Calculated properties

Ba1 I4 (P-1), (010) facet, 15.7-Å-thick slab / DFT-HSE06 / CBM depth below vacuum: 4.15 eV
As2 Te3, 2D slab / optPBE-vdW / CBM depth below vacuum: 4.44 eV
S2 Te1 Zn3 (Imm2), (100) facet, 9.9-Å-thick slab / DFT-r2SCAN / CBM depth below vacuum: 3.30 eV
YS2 (C2/m), (010) surface, 8.5 Å film / DFT-HSE06 / CBM depth below vacuum: 2.74 eV
Br10 Co1 Y6 (P-1), (010) facet, 8.0-Å-thick slab / r²SCAN+rVV10 / CBM depth below vacuum: 3.62 eV
Ge1 Si2 Sn1 (Fmm2), (110) facet, H-capped slab of thickness 13.0 Å / DFT-r2SCAN / CBM depth below vacuum: 3.84 eV
S1 Se1 Sn1 (P2/m), 2D slab, 2-layer / DFT-r2SCAN / CBM depth below vacuum: 5.20 eV
Cd1 Ge1 N2, thin (010)-oriented layer, about 14 Å thick, orientation given in the ordered crystal's axes, with zinc in place of the outermost cadmium / DFT-HSE06 / CBM depth below vacuum: 4.59 eV
Ge1 S3 Sn1 (P21/c), 2D slab, 1L nanosheet / DFT (LDA) / CBM depth below vacuum: 3.86 eV
SnGeTe2 (Fdd2), (100) surface, 19.4 Å film / DFT-HSE06 / CBM depth below vacuum: 4.13 eV
Li1 O6 Sc1 Si2 (C2/c), (001) facet, 7.5-Å-thick slab / r²SCAN+D3(BJ) / CBM depth below vacuum: 3.38 eV
Pt1 S8 Sn3 (P2/m), 2D slab, 1L nanosheet / HSE06+D3 / CBM depth below vacuum: 4.47 eV